Within PBEsol, the point defect S_{Ti} in titanium nitride (TiN) (remark: not checked against measurements) is found to have a defect relaxation volume of 2.4 Å³, a rate of change of formation energy with (001) in-plane biaxial tensile strain of -72 meV/% and a ∂E_form/∂ε for [100] uniaxial loading with free lateral relaxation, tensile strain positive of -30 meV/%. a bilayer of α-In2Se3-type Al2Se3 (fourfold side up) on α-In2Se3-type Al2Se3 (fourfold side down) in AbBcA BcAaB stacking (stacking listed bottom to top, anions in uppercase) was studied in r2SCAN+rVV10 (remark: not checked against measurements), where its valence band edge position EV relative to E_vac above the slab (at 0.24 of the path from Γ to M) equals -4.887 eV, its wavefunction weight on layer 1 from the bottom at the valence band edge Ev equals 50 %, its wavefunction weight on layer 2 from the bottom at the valence band edge Ev equals 50 %, its conduction band edge at M with respect to the vacuum level above the slab equals -2.941 eV, its layer-resolved CBM weight (layer 1, numbered bottom to top) equals 50 % and its layer-resolved CBM weight (layer 2, numbered bottom to top) equals 50 %.